First-principles data

Crystal, Space group, Case, Method, Remark, Result
zircon-type hafnium orthosilicate, -, K_Si center, DD-RSH-CAM, -, "nearest-neighbor K-O distance (charge state 0) 2.28 Å; K off-site displacement, q = 0 1.46 Å; nearest-neighbor K-O distance (charge state -1) 2.27 Å; K off-site displacement, q = -1 0.91 Å; nearest-neighbor K-O distance (charge state -3) 2.18 Å; K off-site displacement, q = -3 0.89 Å"
cubic SrTiO3, Pm-3m, K on Ti's site, DD-RSH-CAM, this charge state isn't settled, "nearest-neighbor K-O distance (charge state -1) 2.31 Å; K off-site displacement, q = -1 0.64 Å; nearest-neighbor K-O distance (charge state -3) 2.26 Å; K off-site displacement, q = -3 0.01 Å"